{"formula": "hexagonal CaAl9HfO15(BO3)", "sg": "No. 176", "xc": "Boltzmann equation in r2SCAN", "share of the lattice thermal conductivity that is tunnelling between modes at 300 K by the Boltzmann equation in r2SCAN [%]": 19.30, "ratio of the best direction's lattice thermal conductivity to the worst's at 300 K by the Boltzmann equation in r2SCAN": 1.91, "lattice thermal conductivity in its worst direction at 300 K by the Boltzmann equation in r2SCAN [W/(m K)]": 4.13, "mean width of the phonons, as a share of their frequency, in r2SCAN at 300 K [%]": 1.3, "mean lattice thermal conductivity in r2SCAN at 300 K [W/(m K)]": 5.38}